We ran r2SCAN on a N_{P}^× center (site 2 of 2) in In4NP3 (Pmm2) (32-atom cell) and found that its computed E_LUMO − E_HOMO is 0.000 eV.
We ran PBEsol on Se substituting for O (site 6 of 8) in V3GaO8 (P1) (1 in 24) and found that its computed E_LUMO − E_HOMO is 0.000 eV.
When a Pb_{Sn} center in MgSnTe4Tl2 (I-42m) (1 in 4) is calculated with optB88-vdW, the computed E_LUMO − E_HOMO is 0.175 eV.
We ran HSE06 on a Se_{C} center (site 1 of 7) in 21R-CSi (14.3% Se) and found that its computed E_LUMO − E_HOMO is 0.000 eV.
When an Au_{Zn} center in F6PbZn (R-3) (1 in 4) is calculated with r2SCAN, the computed E_LUMO − E_HOMO is 0.000 eV.
When a S_{N} center in Ga2GeMgN4 (I-42m) (12.5% S) is calculated with HSE06, the computed E_LUMO − E_HOMO is 0.000 eV.
We ran r2SCAN on a neutral As-on-Ga antisite (site 3 of 5) in Ga5AlAs3Sb3 (P3m1) (48-atom cell) and found that its computed E_LUMO − E_HOMO is 0.000 eV.
When Ni substituting for Li (site 2 of 2) in hexagonal LiO (P63/mmc) (1 in 16) is calculated with HISS, the computed E_LUMO − E_HOMO is 2.914 eV, the M_tot per cell is 1 μB and the maximum spin magnetic moment on a single atom is 1.526 μB.
When In3N2P (Cc) is calculated with WC, the computed E_LUMO − E_HOMO is 0.000 eV.
When a Br_{Te} center (site 4 of 9) in InSb5Te9 (Cm) (11.1% Br) is calculated with HSE06+D3(BJ), the computed E_LUMO − E_HOMO is 0.000 eV.
We ran PBEsol+D3 on a F_{i}^× center in CGe6Si7 (R3) (28-atom cell) and found that its computed E_LUMO − E_HOMO is 0.000 eV.
We ran LDA on a V_{Se}^× center (next to 3 Pb and 3 Sn) in Pb2SeSnTe2 (P1) (24-atom cell) and found that its computed E_LUMO − E_HOMO is 0.000 eV.
When Cu2ZnSnSe4 (I-42m) is calculated with HSE06, the computed E_LUMO − E_HOMO is 0.645 eV.
When a neutral Ge-on-Si antisite (3-fold site) in Si8C7Ge (F-43m) (64-atom cell) is calculated with HSE06, the computed E_LUMO − E_HOMO is 0.133 eV.
When AlGa2In3Sb6 (P2) is calculated with r²SCAN+SOC, the computed E_LUMO − E_HOMO is 0.091 eV.
We ran HSE06 on a neutral P vacancy (next to 4 Ga) in Ga3AlP3Sb (R3m) (32-atom cell) and found that its computed E_LUMO − E_HOMO is 0.000 eV.